Formula	Space group	Case	Theory	Remark	Result
cubic Al	Fm-3m	substitutional-interstitial Mo-H pair (Mo on the Al site), supercell of 108 sites, pair distance 1.75 Å, 4 shared host neighbours, H with 5 neighbouring Al	RPBE on rescaled r2SCAN geometries	not checked against measurements; takes r2SCAN's k-mesh correction, which is too large for this functional	binding energy of the complex (positive if association is favoured) 0.172 eV
individual Au atom on a free-standing 1H-WSe2 membrane with a defect cut from its upper face by removing one W and three Se atoms bonded to it	-	-	r2SCAN+rVV10	this method missed its lab check	maximum binding energy over all sites, relative to the free atom (positive = bound) 3.52 eV; ETS (through-sheet penetration, free atom = 0) -3.22 eV; energy change on moving one Au atom from the bulk to its most stable site 0.29 eV; transition-state energy for passing through the sheet, relative to bulk Au 0.60 eV; most favourable site energy, adatom on the perfect sheet taken as zero -2.57 eV; ΔETS for passing through the sheet (ref. adatom on pristine sheet) -2.27 eV
isolated Ga atom on a suspended pristine 1T-TiS2 monolayer	-	-	rev-vdW-DF2 on r2SCAN+rVV10 geometries	the same calculation in r2SCAN+rVV10 missed its lab check	maximum binding energy over all sites, relative to the free atom (positive = bound) 2.95 eV; ETS (through-sheet penetration, free atom = 0) 0.30 eV
one Sn atom on free-standing pristine monolayer 1H-MoSe2	-	-	r2SCAN+rVV10	this method missed its lab check	maximum binding energy over all sites, relative to the free atom (positive = bound) 1.12 eV; ETS (through-sheet penetration, free atom = 0) 3.13 eV; energy change on moving one Sn atom from the bulk to its most stable site 2.27 eV; transition-state energy for passing through the sheet, relative to bulk Sn 6.52 eV
Sb adatom on a free-standing 1H-MoTe2 monolayer containing a single top-layer Te vacancy	-	-	RPBE on r2SCAN+rVV10 geometries	the same calculation in r2SCAN+rVV10 missed its lab check	maximum binding energy over all sites, relative to the free atom (positive = bound) 3.12 eV; ETS (through-sheet penetration, free atom = 0) 2.09 eV; most favourable site energy, adatom on the perfect sheet taken as zero -3.14 eV; ΔETS for passing through the sheet (ref. adatom on pristine sheet) 2.07 eV
Ti adatom on freestanding pristine h-BN monolayer, biaxially stretched by 4%	-	-	HSE06+rVV10 on r2SCAN+rVV10 geometries	the same calculation in r2SCAN+rVV10 missed its lab check	maximum binding energy over all sites, relative to the free atom (positive = bound) 0.90 eV; ETS (through-sheet penetration, free atom = 0) 2.47 eV
individual Y atom on a free-standing 1H-WS2 membrane with a defect cut from its upper face by removing one W and three S atoms bonded to it	-	-	HSE06+rVV10 on r2SCAN+rVV10 geometries	the same calculation in r2SCAN+rVV10 missed its lab check	maximum binding energy over all sites, relative to the free atom (positive = bound) 7.02 eV; ETS (through-sheet penetration, free atom = 0) -6.26 eV; most favourable site energy, adatom on the perfect sheet taken as zero -5.18 eV; ΔETS for passing through the sheet (ref. adatom on pristine sheet) -4.42 eV
one Ag atom on free-standing monolayer GaS with one S vacancy in the upper face	-	-	rev-vdW-DF2 on r2SCAN+rVV10 geometries	the same calculation in r2SCAN+rVV10 missed its lab check	maximum binding energy over all sites, relative to the free atom (positive = bound) 1.63 eV; ETS (through-sheet penetration, free atom = 0) 0.38 eV; most favourable site energy, adatom on the perfect sheet taken as zero -1.16 eV; ΔETS for passing through the sheet (ref. adatom on pristine sheet) 0.86 eV
Pd adatom on freestanding pristine h-BN monolayer, biaxially stretched by 6%	-	-	HSE06+rVV10 on r2SCAN+rVV10 geometries	the same calculation in r2SCAN+rVV10 missed its lab check	maximum binding energy over all sites, relative to the free atom (positive = bound) 1.28 eV; ETS (through-sheet penetration, free atom = 0) 2.75 eV
one Bi atom on free-standing pristine monolayer 1H-WSe2	-	-	HSE06+rVV10 on r2SCAN+rVV10 geometries	the same calculation in r2SCAN+rVV10 missed its lab check	maximum binding energy over all sites, relative to the free atom (positive = bound) 0.34 eV; ETS (through-sheet penetration, free atom = 0) 5.90 eV
cubic Cu	Fm-3m	F-S complex formed by replacing two Cu atoms with one F and one S, 108-site supercell, 2.91 Å apart, on lattice sites 2.53 Å apart, sharing no host neighbours	PBEsol on rescaled r2SCAN geometries	the same calculation in r2SCAN missed its lab check on indium's pairs in Cu and Ag	binding energy of the complex (positive if association is favoured) 0.424 eV
one V atom on free-standing pristine monolayer 1T-HfSe2	-	-	HSE06+rVV10 on r2SCAN+rVV10 geometries	the same calculation in r2SCAN+rVV10 missed its lab check; may not be converged	maximum binding energy over all sites, relative to the free atom (positive = bound) 2.70 eV; ETS (through-sheet penetration, free atom = 0) -0.32 eV